Within Boltzmann equation in r2SCAN, Bi2Er9Ge2O42Pt2SiSmSn7 (space group C2/m) (temperature: 300) is found to have an average lattice thermal conductivity at room temperature (r2SCAN) of 2.17 W m-1 K-1, a r2SCAN average phonon linewidth-to-frequency ratio at room temperature of 4.4 % and a ratio of coherence conductivity κc to total lattice thermal conductivity κL at room temperature (BTE with the r2SCAN functional) of 33.03 %.
HfO8TiZr2 (space group P-1) (temperature: 300) was studied in Boltzmann equation in r2SCAN, where its average lattice thermal conductivity at room temperature (r2SCAN) equals 6.21 W m-1 K-1, its lattice thermal conductivity along the least conductive direction at room temperature (BTE, r2SCAN) equals 5.37 W m-1 K-1, its max-to-min anisotropy ratio of the phonon thermal conductivity at room temperature from r²SCAN BTE calculations equals 1.26, its r2SCAN average phonon linewidth-to-frequency ratio at room temperature equals 2.1 % and its ratio of coherence conductivity κc to total lattice thermal conductivity κL at room temperature (BTE with the r2SCAN functional) equals 11.33 %.
RuSe2 (space group Pa-3) (temperature: 300) was studied in Boltzmann equation in r2SCAN, where its average lattice thermal conductivity at room temperature (r2SCAN) equals 22.3 W m-1 K-1, its lattice thermal conductivity along the least conductive direction at room temperature (BTE, r2SCAN) equals 22.27 W m-1 K-1, its max-to-min anisotropy ratio of the phonon thermal conductivity at room temperature from r²SCAN BTE calculations equals 1.00, its mean relative phonon linewidth at room temperature (BTE, r2SCAN) equals 0.20 % and its ratio of coherence conductivity κc to total lattice thermal conductivity κL at room temperature (BTE with the r2SCAN functional) equals 1.00 %.
Within Boltzmann equation in r2SCAN, ScGaO3 (space group R3m) (temperature: 300) is found to have an average lattice thermal conductivity at room temperature (r2SCAN) of 13.9 W m-1 K-1, a lattice thermal conductivity along the least conductive direction at room temperature (BTE, r2SCAN) of 11.43 W m-1 K-1, a max-to-min anisotropy ratio of the phonon thermal conductivity at room temperature from r²SCAN BTE calculations of 1.32, a mean relative phonon linewidth at room temperature (BTE, r2SCAN) of 2.40 % and a ratio of coherence conductivity κc to total lattice thermal conductivity κL at room temperature (BTE with the r2SCAN functional) of 2.00 %.
Within Boltzmann equation in r2SCAN, aluminium orthoborate (AlBO3) (space group C2/c) (temperature: 300) is found to have an average lattice thermal conductivity at room temperature (r2SCAN) of 33.2 W m-1 K-1, a lattice thermal conductivity along the least conductive direction at room temperature (BTE, r2SCAN) of 27.37 W m-1 K-1, a max-to-min anisotropy ratio of the phonon thermal conductivity at room temperature from r²SCAN BTE calculations of 1.59, a mean relative phonon linewidth at room temperature (BTE, r2SCAN) of 0.60 % and a ratio of coherence conductivity κc to total lattice thermal conductivity κL at room temperature (BTE with the r2SCAN functional) of 2.00 %.
CuBe6AlSe8 (space group P-42m) (temperature: 300) was studied in Boltzmann equation in r2SCAN, where its average lattice thermal conductivity at room temperature (r2SCAN) equals 20.1 W m-1 K-1, its lattice thermal conductivity along the least conductive direction at room temperature (BTE, r2SCAN) equals 17.12 W m-1 K-1, its max-to-min anisotropy ratio of the phonon thermal conductivity at room temperature from r²SCAN BTE calculations equals 1.26, its mean relative phonon linewidth at room temperature (BTE, r2SCAN) equals 0.52 % and its ratio of coherence conductivity κc to total lattice thermal conductivity κL at room temperature (BTE with the r2SCAN functional) equals 1.06 %.
Within Boltzmann equation in r2SCAN, P3Rb5Sn (space group Pnma) (temperature: 300) is found to have an average lattice thermal conductivity at room temperature (r2SCAN) of 0.37 W m-1 K-1, a lattice thermal conductivity along the least conductive direction at room temperature (BTE, r2SCAN) of 0.31 W m-1 K-1, a max-to-min anisotropy ratio of the phonon thermal conductivity at room temperature from r²SCAN BTE calculations of 1.33, a mean relative phonon linewidth at room temperature (BTE, r2SCAN) of 6.80 % and a ratio of coherence conductivity κc to total lattice thermal conductivity κL at room temperature (BTE with the r2SCAN functional) of 45.00 %.
Within Boltzmann equation in r2SCAN, B2TcY (space group Pnma) (temperature: 300) (remark: without scattering by electrons; metallic, and in good metals electrons carry most of the heat; the lattice part leaves out scattering by electrons, so may be too high) is found to have an average lattice thermal conductivity at room temperature (r2SCAN) of 35.9 W m-1 K-1, a lattice thermal conductivity along the least conductive direction at room temperature (BTE, r2SCAN) of 32.60 W m-1 K-1 and a max-to-min anisotropy ratio of the phonon thermal conductivity at room temperature from r²SCAN BTE calculations of 1.19.
HfZr2GeO8 (space group I-42m) (temperature: 300) was studied in Boltzmann equation in r2SCAN, where its average lattice thermal conductivity at room temperature (r2SCAN) equals 4.9 W m-1 K-1, its lattice thermal conductivity along the least conductive direction at room temperature (BTE, r2SCAN) equals 4.28 W m-1 K-1, its max-to-min anisotropy ratio of the phonon thermal conductivity at room temperature from r²SCAN BTE calculations equals 1.23, its mean relative phonon linewidth at room temperature (BTE, r2SCAN) equals 2.13 % and its ratio of coherence conductivity κc to total lattice thermal conductivity κL at room temperature (BTE with the r2SCAN functional) equals 8.91 %.
LaScSe3 (space group Pnma) (temperature: 300) was studied in Boltzmann equation in r2SCAN, where its average lattice thermal conductivity at room temperature (r2SCAN) equals 1.58 W m-1 K-1, its lattice thermal conductivity along the least conductive direction at room temperature (BTE, r2SCAN) equals 1.36 W m-1 K-1, its max-to-min anisotropy ratio of the phonon thermal conductivity at room temperature from r²SCAN BTE calculations equals 1.37, its r2SCAN average phonon linewidth-to-frequency ratio at room temperature equals 2.0 % and its ratio of coherence conductivity κc to total lattice thermal conductivity κL at room temperature (BTE with the r2SCAN functional) equals 14.47 %.
Within Boltzmann equation in r2SCAN, BeSnP2 (space group I-42d) (temperature: 300) is found to have an average lattice thermal conductivity at room temperature (r2SCAN) of 35.6 W m-1 K-1, a lattice thermal conductivity along the least conductive direction at room temperature (BTE, r2SCAN) of 33.05 W m-1 K-1, a max-to-min anisotropy ratio of the phonon thermal conductivity at room temperature from r²SCAN BTE calculations of 1.11, a mean relative phonon linewidth at room temperature (BTE, r2SCAN) of 0.28 % and a ratio of coherence conductivity κc to total lattice thermal conductivity κL at room temperature (BTE with the r2SCAN functional) of 0.39 %.
Within Boltzmann equation in r2SCAN, AlNiTa (space group F-43m) (temperature: 300) is found to have an average lattice thermal conductivity at room temperature (r2SCAN) of 40.6 W m-1 K-1, a lattice thermal conductivity along the least conductive direction at room temperature (BTE, r2SCAN) of 40.60 W m-1 K-1, a max-to-min anisotropy ratio of the phonon thermal conductivity at room temperature from r²SCAN BTE calculations of 1.00, a mean relative phonon linewidth at room temperature (BTE, r2SCAN) of 0.82 % and a ratio of coherence conductivity κc to total lattice thermal conductivity κL at room temperature (BTE with the r2SCAN functional) of 0.14 %.
chalcopyrite zinc silicon nitride (temperature: 300) was studied in Boltzmann equation in r2SCAN, where its average lattice thermal conductivity at room temperature (r2SCAN) equals 53.9 W m-1 K-1, its lattice thermal conductivity along the least conductive direction at room temperature (BTE, r2SCAN) equals 52.04 W m-1 K-1, its max-to-min anisotropy ratio of the phonon thermal conductivity at room temperature from r²SCAN BTE calculations equals 1.11, its mean relative phonon linewidth at room temperature (BTE, r2SCAN) equals 0.71 % and its ratio of coherence conductivity κc to total lattice thermal conductivity κL at room temperature (BTE with the r2SCAN functional) equals 0.34 %.
2H-LiNbSe2 (temperature: 300) was studied in Boltzmann equation in r2SCAN, where its average lattice thermal conductivity at room temperature (r2SCAN) equals 8.9 W m-1 K-1, its lattice thermal conductivity along the least conductive direction at room temperature (BTE, r2SCAN) equals 2.44 W m-1 K-1, its max-to-min anisotropy ratio of the phonon thermal conductivity at room temperature from r²SCAN BTE calculations equals 5.00, its mean relative phonon linewidth at room temperature (BTE, r2SCAN) equals 2.13 % and its ratio of coherence conductivity κc to total lattice thermal conductivity κL at room temperature (BTE with the r2SCAN functional) equals 1.09 %.
Within Boltzmann equation in r2SCAN, BBe2CuS4 (space group I-4) (temperature: 300) is found to have an average lattice thermal conductivity at room temperature (r2SCAN) of 22.0 W m-1 K-1, a lattice thermal conductivity along the least conductive direction at room temperature (BTE, r2SCAN) of 20.34 W m-1 K-1, a max-to-min anisotropy ratio of the phonon thermal conductivity at room temperature from r²SCAN BTE calculations of 1.12, a mean relative phonon linewidth at room temperature (BTE, r2SCAN) of 0.73 % and a ratio of coherence conductivity κc to total lattice thermal conductivity κL at room temperature (BTE with the r2SCAN functional) of 0.61 %.
Within Boltzmann equation in r2SCAN, KLiNaP7 (space group P-1) (temperature: 300) is found to have an average lattice thermal conductivity at room temperature (r2SCAN) of 0.76 W m-1 K-1, a lattice thermal conductivity along the least conductive direction at room temperature (BTE, r2SCAN) of 0.61 W m-1 K-1, a max-to-min anisotropy ratio of the phonon thermal conductivity at room temperature from r²SCAN BTE calculations of 1.49, a mean relative phonon linewidth at room temperature (BTE, r2SCAN) of 4.00 % and a ratio of coherence conductivity κc to total lattice thermal conductivity κL at room temperature (BTE with the r2SCAN functional) of 20.00 %.